First-principles data

Calculations on TaO(PO₄) (Cc, No. 9) with r2SCAN yield an E_f of -2.79 eV/atom.
With r2SCAN, we obtain for ThSi2-type BaGe₂ (I4₁/amd, No. 141) an E_f of -0.58 eV/atom.
With r2SCAN, we obtain for AuHgPb (F-43m, No. 216) an E_f of -0.06 eV/atom.
Calculations on Sc₂ON (Pmmn, No. 59) with r2SCAN yield an E_f of -2.76 eV/atom.
With r2SCAN, we obtain for ScBeSi (P6₃/mmc, No. 194) an E_f of -0.63 eV/atom.
Calculations on Ba₂Ca₂Hg (I4/mmm, No. 139) with r2SCAN yield an E_f of -0.24 eV/atom.
Calculations on Be₂PdS₃ (P-4m2, No. 115) with r2SCAN yield an E_f of -0.96 eV/atom.
Calculations on Mg₂CdAs₂ (P3m1, No. 156) with r2SCAN yield an E_f of -0.56 eV/atom.
With r2SCAN, we obtain for Zr₃Cu₄Zn (P4/mmm, No. 123) (NM calculation) an E_f of -0.10 eV/atom.
With r²SCAN+rVV10, we obtain for SrIrN (P4/mmm, No. 123) an E_f of -0.74 eV/atom.
With PBEsol, we obtain for LaYAu (Pnma, No. 62) an E_f of -0.58 eV/atom.
With r²SCAN+D4, we obtain for CuAuH2S2 (P2/c) an E_f of -0.11 eV/atom.